First-principles data

r2SCAN meta-GGA gives BaCuScSe3 in Cmcm an E_f of -1.7 eV/atom.
DFT (PBEsol) predicts that CuGe2P3 in Imm2 has a fully quasi-harmonic average linear thermal expansivity at 300 K using the PBEsol functional of 6.5 ppm/°C and a degree of compensation of positive thermal expansion by NTE modes at T = 300 K, calculated with PBEsol of 9 %. As measured, CuGe2P3 (phase not stated) has a linear thermal expansion coefficient of 8.21 10⁻⁶/K (300 K).
linear response in PBEsol gives AcRuH3 in Pm-3m an electron-phonon interaction constant λ of 0.60.
HSE06 hybrid DFT gives As2Kr in P6_3/mmc a theoretical bandgap of 2.3 eV.
B3LYP gives KLiO in P6_3/mmc a magnetic moment per atom of 0.0 μB/atom.
r2SCAN meta-GGA predicts that Zn3In2Ge3N8 in Pc (remark: without LO-TO splitting) has a highest Γ-point phonon frequency of 768 cm-1.
r2SCAN meta-GGA gives TlCuSb2Te4 in R3m a magnetic moment per atom of 0.0 μB/atom.
DFT (PBE) predicts that KPt2Ge2 in I4/mmm has an E_f of -0.4 eV/atom.
DFT (PBEsol) predicts that A15 Zr3Sn in Pm-3n has a phonon-limited resistivity along the most conductive direction at 300 K of 85.23 micro-ohm cm, an electrical resistivity anisotropy ratio (max/min) of 1.00, a resistivity due to phonon scattering at 77 K, calculated with Ziman's formula of 15.50 micro-ohm cm, a phonon-limited TCR at 300 K of 0.35 % per K, a Drude relaxation time at 300 K of 3.8 fs and a DFT-PBEsol intraband plasma frequency of 3.88 eV.
DFT (PBEsol) predicts that TiAuAl in F-43m has a calculated density of 8.20 g/cm3.
r2SCAN, of the electrons alone gives TlPt2S3 in P-3m1 an index of refraction of 3.497.
r2SCAN meta-GGA gives Li2AgSb in F-43m an electron effective mass of 0.15 mₑ.
r2SCAN+rVV10 predicts that RbInSiS4 in I222 has a shear modulus G of 11.6 GPa and a modulus of elasticity in tension of 28.9 GPa.
DFT (PBE) gives Zr2Ti2Cu3 in P6/mmm a mean atomic volume of 16 Å3/atom.
rev-vdW-DF2 gives InSCl in R-3m a calculated density of 4.07 g/cm3.
r2SCAN meta-GGA gives Cd2Pt3O8 in P6_3mc an E_f of -0.8 eV/atom.
r2SCAN meta-GGA gives KSb2 in Fd-3m a theoretical bandgap of 0.0 eV.
r2SCAN+rVV10 gives ordered GeI1.5Br0.5 in R-3m a mean atomic volume of 34 Å3/atom.
r2SCAN, averaged at 300 K gives SrGa2As2O7 in R32 an average effective mass of holes of 4.54 mₑ.
r2SCAN, of the electrons alone, at long wavelengths predicts that TiO2 in P2/m has an index of refraction of 2.524 and an optical birefringence of 0.312. Measurements on TiO2 (phase not stated) find a refractive index of 2.7 (at 632 nm, 298 K). Measurements on TiO2 (rutile, P42/mnm) find a size of the birefringence of 0.275 (at 589 nm).
r2SCAN meta-GGA predicts that LiAgBr2 in Pmn2_1 has a maximum electromechanical coupling coefficient k_t² of 8.2 %, a d_33,max of 34.8 pC/N, a maximum longitudinal piezoelectric stress coefficient of 0.36 C/m², a maximum piezoelectric voltage constant g_33 of 498.2 mV m/N, a d_h of 1.3 pC/N and a max. piezoelectric shear coefficient d_shear of 49.8 pC/N.
r2SCAN+rVV10 gives Cs3HgAsS in P6_3mc a mean atomic volume of 49 Å3/atom.
r2SCAN, of the electrons alone, at long wavelengths gives ZnSb2O3Cl2 in Pnma an index of refraction of 1.997 and an optical birefringence of 0.055.
r2SCAN meta-GGA predicts that FrLaO2 in I-42d has a high-frequency relative permittivity of 3.41, a minimum optical vibrational frequency of 48 cm-1 and a frequency of the highest phonon mode of 604 cm-1.